* interstitial hydrogen in amorphous indium germanium oxide (In:Ge = 5:1), simulation cell of 155 atoms, sample ID 2: HISS + transition-state theory with r²SCAN prefactors (remark: a learned potential made the glass; the activation energy is too high, to judge by measurements on In-Ga-Zn oxides; corrected for the glass's own relaxation) log10 of the defect diffusivity in cm²/s, charge +1, 100 °C -20.9, log10 of the defect diffusivity in cm²/s, charge +1, 200 °C -16.9, log10 of the defect diffusivity in cm²/s, charge +1, 300 °C -14.3, log10 of the defect diffusivity in cm²/s, charge +1, 400 °C -12.5